Calculated properties

Within HSEsol, Se1 Zn1(100) surface (P42/mnm) (10.3 Å thick) is found to have a calculated E_g of 2.8 eV. In the lab, bulk Se1 Zn1 (zincblende, F-43m) shows a band gap of 2.67 eV.
Within optB86b-vdW, a (010)-oriented film of Al1 O3 Y1 (~11 Å thick, indexed on the ordered crystal's axes) is found to have an EA of 2.7 eV.
Pt1 Se1 Te1 (P3m1) was studied in GGA-PBEsol, where its ΔE_f equals -0.4 eV/atom.
Within r2SCAN meta-GGA, a neutral Pt vacancy (5-fold site) in Al4 Ca2 In1 Pt3 (P-4m2) (30-site supercell, all Δμ = 0 relative to the elemental phases) is found to have a formation enthalpy of 3.5 eV.
O6 Si2 V1(001) surface (C2/c) (7.5 Å thick) was studied in CHGNet 0.3.0 (machine-learned potential), where its surface energy equals 1.0 J/m2.
A neutral Ti vacancy (site 1 of 3) in Pd1 Ta2 Ti5 (Fmm2) (supercell of 32 atoms) was studied in r2SCAN meta-GGA, where its mean outward relaxation of the nearest neighbours around the defect equals -0.066 Å and its maximum atomic displacement in the host lattice equals 0.277 Å.
Cd1 Se8 W2 Zn1 (P2) was studied in GGA-PBEsol, where its R(589 nm) equals 50.53 %, its refractive index at a wavelength of 589 nm equals 2.469, its extinction coefficient κ (λ = 589 nm) equals 2.816, its refractive index at a wavelength of 193 nm equals 1.913 and its extinction coefficient κ (λ = 193 nm) equals 1.866.
Within HISS, SrCu2O2 (I41/amd) is found to have a calculated largest spacing between adjacent energy levels near the Fermi level of 3.768 eV and a calculated occupied-unoccupied gap of 3.768 eV. In experiments on it, the band gap is 3.3 eV (tetragonal, direct).
Within PBEsol+D3, a neutral K vacancy (site 2 of 3) in Al1 K3 O3 (C2/m) (28-site supercell, all Δμ = 0 relative to the elemental phases) (remark: doubtful: it includes the strain energy of another functional's geometry) is found to have a formation enthalpy of 3.7 eV.
A neutral Ga antisite on the As site (site 2 of 4) in As4 Ga5 In1 P2 (Cm) (supercell of 36 atoms) was studied in r2SCAN meta-GGA (remark: doubtful), where its total spin moment m_s of the cell equals 0.250 μ_B and its largest local magnetic moment (spin contribution) equals 0.036 μ_B.
Within r2SCAN meta-GGA, the (100) surface of IrIn2O6 (Pnnm) (10.0 Å film) is found to have an electronic density of states near the Fermi level (within about 0.2 eV) of 0.586 states/eV per atom.
Within r2SCAN meta-GGA, the (101) surface of CuSn4 (P4/nbm) (8.6 Å film) is found to have a work function of 4.1 eV.
Within r2SCAN+D3(BJ), Be1 Hg3 S4(100) surface (I-42m) (14.0 Å thick) is found to have an E_vac − E_VBM of 6.5 eV.
Ni on the Pt site (8-fold site) in Au1 Pt2 Zn7 (P3m1) (1 out of 6) was studied in r2SCAN meta-GGA, where its electronic density of states near the Fermi level (within about 0.4 eV) equals 0.308 states/eV per atom.
Within r2SCAN meta-GGA, the (10-10) surface of Zr3Ru2NiGa3 (P-62m) (12.3 Å film) is found to have a mean nearest-neighbour distance of 2.592 Å, a slab thickness d between the centres of the outermost atoms of 10.66 Å and a minimum interatomic distance of 2.469 Å.
Within DFT-LDA, a (11-20)-oriented film of Pd1 Sb1 Sr1 (~9 Å thick, indexed on the ordered crystal's axes) is found to have a work function of 4.1 eV.
Within HSE06 hybrid DFT, a neutral P vacancy in O5 P1 V1 Zn1 (C2/c) (supercell of 32 atoms) is found to have a mean outward relaxation of the nearest neighbours around the defect of 0.281 Å and a maximum atomic displacement in the host lattice of 0.370 Å.
A neutral K vacancy in KInTe2 (I4/mcm) (32-atom cell) was studied in mBEEF (remark: doubtful), where its total spin moment m_s of the cell equals 0.924 μ_B.
Within HSE06 hybrid DFT, a neutral Ir vacancy (site 2 of 3) in In3 Ir5 (Cmmm) (supercell of 32 atoms) is found to have an electronic density of states near the Fermi level (within about 0.4 eV) of 0.530 states/eV per atom.
Within PET-OMAD-S (machine-learned potential), Al on the Zn site in Cu1 La1 Pd1 Zn1 (R3m) (1 out of 8) is found to have an energy of substitution of -0.5 eV.
Within GGA-PBEsol, Cr1 N6 Ti5 (C2/m) (remark: not the ground state) is found to have a minimum interatomic distance of 2.066 Å.
Within BLYP, a neutral Bi vacancy (5-fold site) in a sheet of Bi2 Te3 (supercell of 30 atoms) (remark: doubtful) is found to have a calculated largest spacing between adjacent energy levels near the Fermi level of 0.505 eV.
Within vdW-DF-cx, Al3 Ge2 Mg3 Zn1(10-10) surface (P-62m) (11.7 Å thick) (remark: doubtful: it includes the strain energy of another functional's geometry) is found to have a surface energy of 0.9 J/m2.
VW2Si6 (C222) was studied in TASK, where its electronic density of states near the Fermi level (within about 0.2 eV) equals 0.243 states/eV per atom.
Rb substituting for Cs in Cs2MoF6 (P-3m1) (1 in 6) was studied in r2SCAN meta-GGA, where its unit-cell edge length a equals 6.261 Å, its cell length c equals 4.947 Å, its average bond length at the dopant site (12 nearest neighbors) equals 3.120 Å and its ΔV_atom/V_atom equals -1.756 %.
Within r2SCAN meta-GGA, Pt4 Rh1 Ta5(101) surface (P4/mmm) (8.3 Å thick) is found to have a surface energy of 2.8 J/m2.
A neutral Au vacancy (12-fold site) in Au10 Ca1 Cu2 (P-1) (26-site supercell, all Δμ = 0 relative to the elemental phases) was studied in DFT-LDA (remark: doubtful: it includes the strain energy of another functional's geometry), where its formation enthalpy equals 2.0 eV.
Ba1 Ca1 N2 Zn1 (I4mm) was studied in mTASK (remark: doubtful), where its electron effective mass m* equals 0.63 mₑ.
Within vdW-DF2, Co1 Ni2 Pd1(110) surface (P4/mmm) (7.3 Å thick) (remark: doubtful: it includes the strain energy of another functional's geometry) is found to have a surface energy of 1.4 J/m2.
Ba1 Ni1 Si1 (P4/nmm) was studied in HSE06 hybrid DFT (remark: doubtful: it includes the strain energy of another functional's geometry), where its ΔE_f equals -0.5 eV/atom.
Au on the Pd site in A15 V3Pd (1 out of 8) was studied in AM05, where its electronic density of states near the Fermi level (within about 0.4 eV) equals 1.372 states/eV per atom.
Within WC, the (110) surface of YInBi2 (P4/mmm) (5.9 Å film) (remark: doubtful: it includes the strain energy of another functional's geometry) is found to have a surface energy of 0.5 J/m2.